compound, case, functional, instantaneous restoring force experienced by Al at time 4.94 fs [eV/Å], instantaneous restoring force experienced by Al at time 10.31 fs [eV/Å], instantaneous restoring force experienced by Al at time 15.52 fs [eV/Å], instantaneous restoring force experienced by Al at time 23.02 fs [eV/Å], instantaneous restoring force experienced by Al at time 31.72 fs [eV/Å], instantaneous restoring force experienced by Al at time 40.14 fs [eV/Å]
bare α-Al2O3(0001), "recoil ejection of Al from the surface, one trajectory with 16.96 eV imparted along the outward normal to the topmost atom, Al, held to the surface by 3 Al-O bonds, 1.37 nm² surface cell at 0 K", r2SCAN molecular dynamics, 5.13, 9.07, 7.15, 3.00, 2.83, 2.25